Calculated properties

Compound  Space group  Case  Functional  Remark  Result
ordered LiGeAs0.5P0.5  #6  -  r2SCAN  doubtful: the cell and its end members may not have kept one structure  energy of mixing from LiGeP and LiGeAs in the R3m structure 4.151 meV/atom
YV2Ga2  #139  under an applied pressure of 20 GPa  PBEsol  -  density of states within about 0.2 eV of the Fermi level 0.889 states/eV per atom
TeSeO4  #46  -  PBEsol  -  highest zone-centre vibration of the computed cell 798.1 cm⁻¹
scrutinyite (lead dioxide)  -  -1% strain applied along the [100] axis  HSE12+SOC  -  theoretical smallest direct gap 0.838 eV; energy relative to the unstrained cell 0.446 meV/atom; uniaxial stress, positive in tension -1.060 GPa
Ti3Se3S2Te  #1  -  r2SCAN+rVV10  -  density of states within about 0.2 eV of the Fermi level 0.228 states/eV per atom
Ca3N2  P-3m1  +1.2% biaxial strain in the (10-10) plane  HSE06  -  volume 17.4 Å³/atom
MgCd2BeSSe3  #6  -  r2SCAN  -  formation energy -0.91 eV/atom
Ga2AlAsSb2  #119  -1% strain applied along the [110] axis  LDA  -  density of states within about 0.2 eV of the Fermi level 0.357 states/eV per atom; energy relative to the unstrained cell 0.818 meV/atom; uniaxial stress, positive in tension -1.089 GPa
Zr2PdZn3In2  #115  -  PBEsol  -  lowest optical phonon at the zone centre (negative if imaginary) 23.97 cm⁻¹
ordered In0.2Al0.8Sb  #119  (001) in-plane biaxial strain of -2.4%, no out-of-plane cell relaxation  r2SCAN  -  lowest optical phonon at the zone centre (negative if imaginary) 39.71 cm⁻¹; mean electronic relative permittivity 10.57; long-wavelength refractive index (mean over directions) 3.251
TaCr  #221  -  LDA  -  volume 14.0 Å³/atom
Be2Zn3Se4Te  #160  biaxially strained by -1% in the (11-20) plane  PBEsol  -  energy relative to the unstrained cell 1.775 meV/atom; mean in-plane stress, positive in tension -1.350 GPa